Simulation summary

According to r²SCAN-L, ScMoN3 [Pmc21] has a theoretical smallest direct gap of 1.446 eV. At the HSE06 level, Rb2CaThO4 [P2/m] (under biaxial strain of +3.6% in the (010) plane) shows a theoretical smallest direct gap of 4.408 eV. According to HSE06, SrZnGeS4 [I-4] has a theoretical smallest direct gap of 3.384 eV and a hole mass (harmonic mean over directions) of 1.277 m_e. In experiments on SrZnGeS4 (orthorhombic, Fdd2), the band gap is 3.63 eV. According to GW (G0W0 from r²SCAN), Be2ZnSSe2 [Cmc21] has a theoretical smallest direct gap of 4.822 eV. According to DD-r²SCANH, BaSrMgMoO6 [F-43m] (P = 15 GPa) has a theoretical smallest direct gap of 4.368 eV. According to r2SCAN, FrYTe2 [P63/mmc] has a theoretical smallest direct gap of 2.167 eV. According to HSE06+D3(BJ), H2GaBr5 [P1] has a theoretical smallest direct gap of 4.700 eV, a hole mass (harmonic mean over directions) of 1.322 m_e, a shear modulus (Hill average) of 5.09 GPa, a Young's modulus (Hill average) of 12.33 GPa and a Poisson's ratio (Hill average) of 0.211. At the HSE06 level, LiNa2BN2 [I4/mmm] shows a theoretical smallest direct gap of 2.441 eV. According to optB88-vdW, ordered BaSrTiTe3.5Se0.5 [P1] (P = 6 GPa) has a theoretical smallest direct gap of 0.574 eV. According to PBEsol+D3, InAl2GaBAs5 [Cm] (+3% biaxial strain in the (001) plane) has a theoretical smallest direct gap of 0.528 eV. According to r2SCAN, Ag2CdGeTe4 [I-42m] (remark: doubtful: the gap is so narrow that the bands may be crossed or inverted) has a theoretical smallest direct gap of 0.088 eV. At the DSH level, tin monoxide (SnO) [P213] shows a theoretical smallest direct gap of 3.026 eV. When SnO (P4/nmm) is measured, the smallest direct gap is 2.5 eV. According to HSE06, ordered Cd0.8Zn0.2S0.8Se0.2 [R3m] (+3.6% (0001) biaxial strain, out-of-plane dimension fixed) has a theoretical smallest direct gap of 1.884 eV. According to HSE06, Cu2CdGeS2Se2 [C2] has a theoretical smallest direct gap of 1.231 eV. According to GLLB-SC, CsNaOsO4 [I-4] (under biaxial strain of -0.5% in the (100) plane) has a theoretical smallest direct gap of 2.405 eV. At the DD-r²SCANH level, B4P2AsSb [Pmm2] (P = 5 GPa) shows a theoretical smallest direct gap of 1.422 eV.